formula & system & functional & remark & result \\
\hline
V_O with 2 N substituting for 2 adjacent O, near the amorphous HfO$_2$/amorphous InGa$_3$Zn$_2$O$_8$ interface & 0.7 angstroms inside the InGa$_3$Zn$_2$O$_8$ (amorphous) from interface 1 & TASK & one site in one model; a metastable level in HSE06; the defect moves or rebonds away from this site; includes a wider rearrangement of the stack; the same calculation in HSE06 missed its lab check & transition level above valence band of amorphous InGa3Zn2O8 (+2/+1) 1.25 eV; transition level above valence band of amorphous InGa3Zn2O8 (+1/0) 1.21 eV \\
interstitial-type H defect near the boundary of non-crystalline Al$_2$O$_3$ on non-crystalline InGa$_3$Zn$_2$O$_8$ & d = 0.6 Å from interface 1 into a-Al$_2$O$_3$, bonding: 1 O (q = +1), 2 O (q = -1) & TASK & one site in one model; a metastable level in HSE06; the H stays a proton, with its electrons on the stack's own atoms; the same calculation in HSE06 missed its lab check & transition level above valence band of amorphous InGa3Zn2O8 (0/-1) 1.33 eV \\